Calculated properties

Q: What does r²SCAN give for Sc5AgGa4 in P4/mmm?
A: The L* (CIELAB colour) is 80, the a* coordinate in CIELAB color space is -1, the b* value is 2 and the C*_ab is 2.